Simulation summary

When the (110) face of tetragonal AlMn2Si (P4/mmm) (t_film = 6.1 Å) is calculated with DFT (PBEsol), the electronic density of states near the Fermi level (within about 0.2 eV) is 0.839 states/eV per atom, the spin polarisation in the vicinity of the Fermi level is -42.03 % and the largest on-site spin moment is 2.198 μB. When the (110) face of monoclinic Fe2La2P2N (C2/m) (t_film = 3.5 Å) is calculated with r2SCAN+rVV10, the electronic density of states near the Fermi level (within about 0.2 eV) is 0.669 states/eV per atom.